Calculated properties

With r2SCAN+rVV10, we obtain for BaYAu2Sb2 (P-3m1) a free-carrier plasma frequency of 2.40 eV, a root-mean-square Fermi velocity of 3.53 ×10⁵ m/s, a resistivity–mean free path product (ρλ) of 32.9 ×10⁻¹⁶ Ω m², a lowest Drude plasma frequency of 0.90 eV, a maximum Drude plasma frequency of 2.87 eV and a figure of merit ρλ along the optimal transport axis of 23.5 ×10⁻¹⁶ Ω m². Calculations on Co8GeSc3 (R3m, #160) with r2SCAN meta-GGA yield a μ_0M of 0.80 T and a spin polarization P at the Fermi energy of -77 %.